{"formula": "hexagonal titanium tungsten nitride TiW2N3", "sg": "P-62c", "xc": "r²SCAN", "magnetic moment [μB/atom]": 0.00}
{"formula": "tetragonal La2O2Te", "sg": "I4/mmm", "xc": "r2SCAN+rVV10", "magnetic moment [μB/atom]": 0.00}